Simulation summary

Task: estimate the PBE0-D3(BJ)//ωB97X-D3(BJ) result for the gas-phase reaction e + ScCl₃(NH₃) → NH₃⁺ + ScCl₃ + 2e (remark: not checked against measurements).
Answer: thermochemical threshold energy at 0 K 11.57 eV

Task: estimate the r2SCAN-D4//ωB97X-D3(BJ) result for the gas-phase dissociative ionization e⁻ + ZrF4(SMe2) → ZrF3(SMe2) + F⁺ + 2 e⁻ (remark: not checked against measurements).
Answer: thermochemical threshold energy at 0 K 24.22 eV